## a Si vacancy near the interface of SiO2 on the polar faces of 4H-SiC (model 3), 0.6 Å into the 4H-SiC from interface 1, the Si face, (0001), of 4H-SiC against SiO2, at a site bonded to 3 C + 1 O
TASK results
remark: one site in one model; the defect moves or rebonds away from this site; includes a wider rearrangement of the stack; its rebonding leaves an atom further out short of a bond; a broken-symmetry spin state; the same calculation in HSE06 missed its lab check
U_eff = E(q+1) + E(q−1) − 2E(q) at q = +1: 1.33 eV
U_eff = E(q+1) + E(q−1) − 2E(q) at q = 0: -0.08 eV